[transition-state theory on r²SCAN+rVV10] a-SiO₂ with F at an areal density of 4.1 × 10¹⁴ cm⁻², etch step (*O)2SiF2 + FNO(g) → (*O)SiF3 + *ONO (FNO breaking the Si-O back bond; once the site has reacted with 1 HF), cleavage of the 1.60 Å bond of the Si initially coordinated by F at 1.56 and 1.57 Å and O at 1.60 and 1.60 Å, cell area 1.45 nm² (remark: this method missed its lab check on barriers; a lower path may exist; one patch of a glass that a learned potential made; one site of one small amorphous model; the surface is metastable, as it has a lower form): log10 of the rate of crossing the barrier in s⁻¹ (from the gas at 1 Torr, per free site, 25 °C) = 1.7, log10 of the rate of crossing the barrier in s⁻¹ (from the gas at 1 Torr, per free site, 250 °C) = 1.3, log10 of the rate of crossing the barrier in s⁻¹ (from the gas at 1 Torr, per free site, 600 °C) = 1.2, log10 of the rate constant of crossing the barrier in s⁻¹ (from the adsorbed state, 25 °C) = 5.9, log10 of the rate constant of crossing the barrier in s⁻¹ (from the adsorbed state, 250 °C) = 8.1, log10 of the rate constant of crossing the barrier in s⁻¹ (from the adsorbed state, 600 °C) = 9.3
[transition-state theory on RPBE//r²SCAN+rVV10] (110)-oriented silicon in which every top surface atom carries one H atom, etch step (*Si)Si(OH)3 + H2O(g) → *SiH + Si(OH)4(g) (H2O breaking the last Si-Si back bond; once the site has reacted with 2 H2O), simulation cell of 1.25 nm² (remark: r2SCAN+rVV10 missed its lab check on barriers): log10 of the rate of crossing the barrier in s⁻¹ (from the gas at 1 Torr, per free site, 25 °C) = -17.8, log10 of the rate of crossing the barrier in s⁻¹ (from the gas at 1 Torr, per free site, 250 °C) = -9.5, log10 of the rate of crossing the barrier in s⁻¹ (from the gas at 1 Torr, per free site, 600 °C) = -5.0
[transition-state theory on RPBE//r²SCAN+rVV10] Ge(110) with a full layer of H, one on each top Ge atom, etch step Br2(g) → Br (held as an anion, near the surface but with no covalent bond to it) + Br (on the site's own Ge and its neighbour Ge), with the surface's Ge-Ge (the named bond) parted (the first reaction of Br2 near the Ge-Ge chain bond of (*Ge)(*GeH)2GeBr), surface area of 1.36 nm² per cell (remark: r2SCAN+rVV10 missed its lab check on barriers; a lower path may exist; another bond may react more easily): log10 of the rate of crossing the barrier in s⁻¹ (from the gas at 1 Torr, per free site, 25 °C) = -14.5, log10 of the rate of crossing the barrier in s⁻¹ (from the gas at 1 Torr, per free site, 250 °C) = -7.4, log10 of the rate of crossing the barrier in s⁻¹ (from the gas at 1 Torr, per free site, 600 °C) = -3.5